| Compound | Space group | Case | Functional | Calculated band gap [eV] | measured |
|---|---|---|---|---|---|
| hexagonal Sc2BiAlO6 (scandium bismuth aluminum oxide) | #187 | - | r²SCAN0 | 3.74 | - |
| SrScCu10 | P6/mmm | at 8 GPa | PBE | 0.00 | - |
| LiInNCl | R3m | - | HSE06@PBE | 2.00 | - |
| cotunnite-type CaH2 | #62 | - | HSE06 | 4.06 | - |
| tetragonal Pb3HfTi2O9 (lead hafnium titanium oxide) | #99 | - | HSE06 | 3.08 | - |
| rhombohedral Hf3Nb2N5 (hafnium niobium nitride) | #166 | under 12 GPa pressure | WC | 0.00 | - |
| monoclinic Au3AlGa2S3Se3 | #8 | - | rVV10 | 0.00 | - |
| PbZnTe2 (lead zinc telluride) | - | 2D form, biaxially strained in plane by +1% | AM05 | 1.14 | - |
| orthorhombic Li2FeO3 (lithium iron oxide) | #36 | biaxial ε_∥ = +1%, (100) plane | PBEsol | 0.30 | - |
| cubic TiTa intermetallic | #221 | - | PBE | 0.00 | - |
| alpha-B | - | - | HSE06 | 1.99 | B (β-rhombohedral, R-3m): band gap 1.5 eV (approximate) |
| CuSn3O4 | P4mm | +3% biaxial strain in the (001) plane | optB88-vdW | 0.00 | - |